## hydroxyl-covered monoclinic HfO₂(1̄11) with OH densities of 2.3 nm⁻² (terminal) and 2.3 nm⁻² (bridging), surface O atom (bonded to 3 Hf, and to Ge of the adsorbate; 1.0 Å below the adsorbate-free surface's top heavy atom) beside intact adsorbed GeCl4, 0.76 nm⁻² coverage
HSE06 ΔSCF on r2SCAN+rVV10 geometries results
remark: its lab check passed, but had no case like this; at best metastable, as a reacted form is lower
O 1s binding energy (referenced to the vacuum level of the adsorbate-free surface, calibrated to one measured line): 535.58 eV
E_B(O 1s) − E_B(substrate O 1s): 0.38 eV

## a-InGaZnO₄ with OH coverage of 6.9 nm⁻², surface O atom (bonded to H and In; accepting an H bond from O, donating an H bond to O; level with the adsorbate-free surface's top heavy atom) beside the adsorbed product of the step O-Si(OEt)3* + H2O → O-Si(OH)(OEt)2* + EtOH (earlier: Si(OEt)4 binds at O-H and loses OEt as EtOH), 0.86 nm⁻² coverage
HSE06 ΔSCF on r2SCAN+rVV10 geometries results
remark: its lab check passed, but had no case like this; one small patch, and a learned potential made the glass; the surface is metastable, as it has a lower form; the product may have lower forms
O 1s binding energy (referenced to the vacuum level of the adsorbate-free surface, calibrated to one measured line): 535.39 eV
E_B(O 1s) − E_B(substrate O 1s): 0.86 eV

## hydroxylated α-Al₂O₃(0001) termination with 15.3 μ-OH/nm², surface O atom (bonded to H and 2 Al, and to Hf of the adsorbate; level with the adsorbate-free surface's top heavy atom) beside the adsorbed product of the step O-H* + O-Hf(OH)3* → (O)2Hf(OH)2* + H2O (earlier: HfCl4 binds at O-H and loses Cl as HCl, then H2O replaces the grafted group's Cl with OH, releasing HCl (three times)), 0.73 nm⁻² coverage
r2SCAN ΔSCF on r2SCAN+rVV10 geometries results
remark: its lab check passed, but had no case like this; the product may have lower forms
O 1s binding energy (referenced to the vacuum level of the adsorbate-free surface, calibrated to one measured line): 536.42 eV
E_B(O 1s) − E_B(substrate O 1s): 2.18 eV
O 1s core-level shift excluding final-state screening, relative to the same line of the substrate: 1.55 eV
final-state contribution to the O 1s core-level shift relative to the substrate peak: 0.63 eV

## SiO₂(101) (α-cristobalite, single SiOH: 4.9 nm⁻²), surface O atom (bonded to H and Si, and to Ga of the adsorbate; level with the adsorbate-free surface's top heavy atom) beside the adsorbed product of the step O-Ga(NMe2)2* + H → O-Ga(NMe2)* + HNMe2 (earlier: Ga(NMe2)3 monomer binds at O-H and loses NMe2 as HNMe2), 0.61 nm⁻² coverage
HSE06 ΔSCF on r2SCAN+rVV10 geometries results
remark: its lab check passed, but had no case like this; the product may have lower forms
O 1s binding energy (referenced to the vacuum level of the adsorbate-free surface, calibrated to one measured line): 539.37 eV
E_B(O 1s) − E_B(substrate O 1s): 1.41 eV

## bare hexagonal La2O3(0001), O atom (bonded to C, and to La of the surface; accepting an H bond from O) of intact adsorbed hexafluoroacetylacetone (enol), coverage 0.83 per nm²
HSE06 ΔSCF on r2SCAN+rVV10 geometries results
remark: its lab check passed, but had no case like this; a little less sure, as it converged slowly
O 1s binding energy (referenced to the vacuum level of the adsorbate-free surface, calibrated to one measured line): 535.89 eV

## bare W(110), O atom (bonded to C, and to 2 W of the surface; one of 2 alike) of intact adsorbed CoCp(CO)2, coverage 0.88 per nm²
r2SCAN ΔSCF on r2SCAN+rVV10 geometries results
remark: its lab check passed, but had no case like this; at best metastable, as a reacted form is lower
E_B(O 1s) (E_F = 0, calibrated to one experimental line): 531.27 eV

## ZnO(0001) (wurtzite, hydroxylated, 5.6 bridging OH/nm²), surface O atom (bonded to Zn, and to Ta of the adsorbate; accepting an H bond from O; 0.6 Å above the adsorbate-free surface's top heavy atom) beside reacted TaCl5 (split into Cl4Ta (on O and Zn) and Cl (on Zn)), 0.92 nm⁻² coverage
PBEsol ΔSCF on r2SCAN+rVV10 geometries results
remark: its lab check passed, but had no case like this; the slab has an unscreened polarization field; the slab's own field lowers the top's lines by roughly 0.2 eV against the substrate's; other products may be lower
O 1s binding energy (referenced to the vacuum level of the adsorbate-free surface, calibrated to one measured line): 533.83 eV
E_B(O 1s) − E_B(substrate O 1s): 0.30 eV

## bare Pd(111), O atom (bonded to H and C, and to Pd of the surface) of intact adsorbed EtOH, coverage 0.95 per nm²
RPBE ΔSCF on r2SCAN+rVV10 geometries results
E_B(O 1s) (E_F = 0, calibrated to one experimental line): 532.32 eV

## clean (101̄0) surface of AlN, O atom (bonded to C, and to Al of the surface; O-C 1.19 Å, O-surface Al 1.97 Å) of intact adsorbed CoCp(CO)2, 1.08 nm⁻² coverage
PBEsol ΔSCF on r2SCAN+rVV10 geometries results
remark: its lab check passed, but had no case like this
O 1s binding energy (referenced to the vacuum level of the adsorbate-free surface, calibrated to one measured line): 538.55 eV

## clean (101̄0) surface of GaN, O atom (bonded to O, and to Ga of the surface) of intact adsorbed O3, 1.01 nm⁻² coverage
r2SCAN ΔSCF on r2SCAN+rVV10 geometries results
remark: its lab check passed, but had no case like this; at best metastable, as a reacted form is lower; less sure, as electrons probably drifted into a level that the hole pulls down
O 1s binding energy (referenced to the vacuum level of the adsorbate-free surface, calibrated to one measured line): 536.60 eV

## fluorinated bixbyite In₂O₃(111) surface (3.4 bridging F/nm²), O atom (in CHO2; bonded to C, and to In of the surface; one of 2 alike) of reacted HCOOH (split into CHO2 (on In) and H (on O)), 0.56 nm⁻² coverage
r2SCAN ΔSCF on r2SCAN+rVV10 geometries results
remark: its lab check passed, but had no case like this; other products may be lower
O 1s binding energy (referenced to the vacuum level of the adsorbate-free surface, calibrated to one measured line): 537.64 eV
E_B(O 1s) − E_B(substrate O 1s): 2.25 eV
O 1s core-level shift excluding final-state screening, relative to the same line of the substrate: 0.77 eV
final-state contribution to the O 1s core-level shift relative to the substrate peak: 1.48 eV

## ZrO₂(1̄11) (monoclinic, clean surface), surface O atom (bonded to 2 Zr, and to Co of the adsorbate; level with the adsorbate-free surface's top heavy atom) beside reacted dicobalt hexacarbonyl tert-butylacetylene (rearranged), 0.75 nm⁻² coverage
HSE06 ΔSCF on r2SCAN+rVV10 geometries results
remark: its lab check passed, but had no case like this; other products may be lower
O 1s binding energy (referenced to the vacuum level of the adsorbate-free surface, calibrated to one measured line): 534.72 eV
E_B(O 1s) − E_B(substrate O 1s): -0.46 eV

## hydroxylated anatase TiO₂(001) surface (4.7 terminal OH/nm²), O atom (in C8H19O3Ti; bonded to C and Ti; one of 2 alike) of the adsorbed product of the step O-Ti(OtBu)3* + H2O → O-Ti(OH)(OtBu)2* + tBuOH (earlier: Ti(OtBu)4 binds at O-H and loses OtBu as tBuOH), 0.78 nm⁻² coverage
HSE06 ΔSCF on r2SCAN+rVV10 geometries results
remark: its lab check passed, but had no case like this; the real surface's full reconstruction is left out; the product may have lower forms
O 1s binding energy (referenced to the vacuum level of the adsorbate-free surface, calibrated to one measured line): 536.51 eV
E_B(O 1s) − E_B(substrate O 1s): 0.76 eV

## uncovered (0001) face of ruthenium, O atom (bonded to C) of intact adsorbed COS, 0.99 nm⁻² coverage
RPBE ΔSCF on r2SCAN+rVV10 geometries results
remark: its lab check passed, but had no case like this; at best metastable, as a reacted form is lower
E_B(O 1s) (E_F = 0, calibrated to one experimental line): 532.67 eV

## bare Si(100), with buckled dimers (p(2×2)), O atom (in ClMoO2; bonded to Mo, and to Si of the surface; one of 2 alike) of reacted MoO2Cl2 (split into ClMoO2 (on Si) and Cl (on Si)), coverage 0.85 per nm²
PBEsol ΔSCF on r2SCAN+rVV10 geometries results
remark: its lab check passed, but had no case like this; other products may be lower
O 1s binding energy (referenced to the vacuum level of the adsorbate-free surface, calibrated to one measured line): 535.78 eV

## clean (100) surface of MgO, surface O atom (bonded to 2 Mg, and to Ti of the adsorbate; 0.7 Å above the adsorbate-free surface's top heavy atom) beside the adsorbed product of the step TiCl4 → TiCl3* + Cl*, 0.71 nm⁻² coverage
r2SCAN ΔSCF on r2SCAN+rVV10 geometries results
remark: its lab check passed, but had no case like this; the product may have lower forms
O 1s binding energy (referenced to the vacuum level of the adsorbate-free surface, calibrated to one measured line): 534.25 eV
E_B(O 1s) − E_B(substrate O 1s): 0.38 eV
O 1s core-level shift excluding final-state screening, relative to the same line of the substrate: 1.23 eV
final-state contribution to the O 1s core-level shift relative to the substrate peak: -0.85 eV